First-principles data

* vacuum-separated HfO2 (111) slab containing 6 cation planes and constructed from the non-centrosymmetric orthorhombic structure (space group Pca2_1), polar axis c, with 1 × (OH⁻ added on the positive face and H⁺ added on the negative face), doped with 1 Al for Hf and 1 interstitial H per 45 Å² cell, dopants in the middle layers: PBEsol on r2SCAN+rVV10 geometries (remark: not checked against measurements; sensitive to the arrangement of H; its sign can depend on which middle layer the dopants took) doping-induced change in the vacuum level difference (positive polar surface minus negative polar surface) -0.21 eV
* a free-standing (111) film of 6 cation layers cut from polar orthorhombic (Pca21) HfO2, polar axis c, 1×2 cell, with 2 × (OH⁻ added on the positive face and H⁺ added on the negative face), doped with 1 Si for Hf per 90 Å² cell, dopants in the outermost cation layer at the polarization's positive face: LDA on r2SCAN+rVV10 geometries (remark: not checked against measurements; sensitive to the arrangement of H) doping-induced change in the vacuum level difference (positive polar surface minus negative polar surface) 0.20 eV
* freestanding (-111)-oriented monoclinic Hf0.5Zr0.5O2 (P21/c) thin film with a thickness of 6 cation layers, Hf and Zr in alternate planes, with 2 H2O taken up on each face, doped with 2 Y for Hf and 1 O vacancy per 44 Å² cell, dopants in the outermost cation layer at the face with the higher vacuum level before doping: LDA on r2SCAN+rVV10 geometries (remark: not checked against measurements; sensitive to the arrangement of H) doping-induced change in the vacuum-level step (face with the higher undoped vacuum level minus face with the lower) -1.44 eV
* vacuum-separated Hf0.5Zr0.5O2 (001) slab containing 6 cation planes and constructed from the non-centrosymmetric orthorhombic structure (space group Pca2_1), polar axis c, Hf and Zr in alternate planes, 1×2 cell, with 2 × (OH⁻ added on the positive face and H⁺ added on the negative face), doped with 1 Mg for Hf and 1 O vacancy per 53 Å² cell, dopants in the outermost cation layer at the polarization's negative face: r2SCAN on r2SCAN+rVV10 geometries (remark: not checked against measurements; includes a lasting rearrangement of the host; sensitive to the arrangement of H) doping-induced change in the vacuum level difference (positive polar surface minus negative polar surface) 0.04 eV
* freestanding (001)-oriented monoclinic Hf0.5Zr0.5O2 (P21/c) thin film with a thickness of 6 cation layers, Hf and Zr in alternate planes, 2×1 cell, bare, doped with 2 N for O and 1 O vacancy per 53 Å² cell, dopants in the middle layers: LDA on r2SCAN+rVV10 geometries (remark: not checked against measurements; the doped film is only metastable; its sign can depend on which middle layer the dopants took) doping-induced change in the vacuum-level step (face with the higher undoped vacuum level minus face with the lower) 0.27 eV
* slab model of the tetragonal HfO2 (101) surface (P42/nmc, free-standing, 6 cation layers), indexed on a 3.6 × 3.6 × 5.2 Å cell, with 2 H2O taken up on each face, doped with 2 N for O and 1 O vacancy per 45 Å² cell, dopants in the outermost cation layer at the face with the lower vacuum level before doping: r2SCAN on r2SCAN+rVV10 geometries (remark: not checked against measurements; the doped film is only metastable; sensitive to the arrangement of H) doping-induced change in the vacuum-level step (face with the higher undoped vacuum level minus face with the lower) 0.36 eV